Compound, Case, Method, Remark, Initial-state ΔBE(C 1s) vs. defect-free crystal (single atom at r = 4.7 Å from defect center) [eV]
4H-SiC, "O_C-V_C pair, 4H polytype, charge state +2, at the C site with 4 Si neighbors at 1.89 Å and the C site with 4 Si neighbors at 1.88–1.90 Å", DFT (r2SCAN), such values missed their lab check, 0.86